DFT results

We ran r²SCAN on CuV₂C [R3̄m] and found that its density of electronic states g(E) within roughly 0.2 eV on either side of the Fermi level is 0.763 states/eV per atom, its avg. Fermi velocity vF is 2.857 10⁵ m/s, its direction-averaged Drude plasma frequency is 4.166 eV, its Drude plasma frequency for light polarized in the basal plane is 4.175 eV, its c-axis unscreened plasma energy is 4.147 eV and its ρ × λ (directional average) is 9.634 10⁻¹⁶ Ω m².
We ran GGA-PBEsol on AlB2-type VB2 [P6/mmm] (+4.5% shear strain between [0001] and [1-100]) and found that its density of electronic states g(E) within roughly 0.2 eV on either side of the Fermi level is 0.396 states/eV per atom, its avg. Fermi velocity vF is 4.995 10⁵ m/s, its strain energy is 11.73 meV/atom and its shear stress component is 10.93 GPa.
We ran HISS on Sc2Rh6B [Fm-3m] and found that its density of electronic states g(E) within roughly 0.2 eV on either side of the Fermi level is 0.440 states/eV per atom.
When Ni6SiAs [P4/mmm] (on the lattice of Ni6SiSb) is calculated with vdW-DF-C09 (remark: doubtful: the average over energy may be far from the value at the Fermi level itself, and can even change the other way), the density of electronic states g(E) within roughly 0.2 eV on either side of the Fermi level is 0.692 states/eV per atom.
When MoAlSiN [P6₃mc] is calculated with HISS, the density of electronic states g(E) within roughly 0.2 eV on either side of the Fermi level is 0.307 states/eV per atom.
We ran r²SCAN on Al₄GaN₂As₃ [R3m] (biaxially strained by +1.5% in the (0001) plane, cell otherwise fixed) and found that its density of electronic states g(E) within roughly 0.2 eV on either side of the Fermi level is 0.037 states/eV per atom, its strain energy is 5.292 meV/atom and its direction-averaged in-plane stress σip (positive for tension) is 3.139 GPa.
When Bi₂Ru₂ZrHf [P4̄m2] is calculated with r²SCAN, the density of electronic states g(E) within roughly 0.2 eV on either side of the Fermi level is 1.221 states/eV per atom.
We ran HSEsol on infinite-layer NiLaO₂ (biaxially strained by -2.4% in the (001) plane, cell otherwise fixed) and found that its density of electronic states g(E) within roughly 0.2 eV on either side of the Fermi level is 0.080 states/eV per atom, its spin polarisation near the Fermi level is 66.36 % and its largest atomic spin magnetic moment is 0.944 Bohr magnetons.
When ZnCuHf₄ [P4/mmm] is calculated with GGA-PBEsol, the density of electronic states g(E) within roughly 0.2 eV on either side of the Fermi level is 0.726 states/eV per atom, the Voigt–Reuss–Hill shear modulus is 53.59 GPa, the Young's modulus (Voigt–Reuss–Hill average) is 140.4 GPa, the c11 is 191.5 GPa, the c12 is 79.90 GPa and the c13 is 103.8 GPa.
When NbWC [P3̄m1] is calculated with r2SCAN+SOC, the density of electronic states g(E) within roughly 0.2 eV on either side of the Fermi level is 0.379 states/eV per atom.
We ran BEEF-vdW on Ag2ZnSn [Cmmm] and found that its density of electronic states g(E) within roughly 0.2 eV on either side of the Fermi level is 0.337 states/eV per atom.
We ran HSE06 on Nb₃HfC₂N₂ [Pmmm] and found that its density of electronic states g(E) within roughly 0.2 eV on either side of the Fermi level is 0.327 states/eV per atom.
When B11 AuTi [P4/nmm] is calculated with LDA, the density of electronic states g(E) within roughly 0.2 eV on either side of the Fermi level is 0.506 states/eV per atom and the avg. Fermi velocity vF is 4.200 10⁵ m/s.
We ran r2SCAN+SOC on TaSiAs [P4/nmm] and found that its density of electronic states g(E) within roughly 0.2 eV on either side of the Fermi level is 0.224 states/eV per atom.
When B2 AlIr is calculated with WC, the density of electronic states g(E) within roughly 0.2 eV on either side of the Fermi level is 0.274 states/eV per atom and the avg. Fermi velocity vF is 3.653 10⁵ m/s.
When half-Heusler InLiGe [F4̄3m] is calculated with GGA-PBEsol, the density of electronic states g(E) within roughly 0.2 eV on either side of the Fermi level is 0.041 states/eV per atom.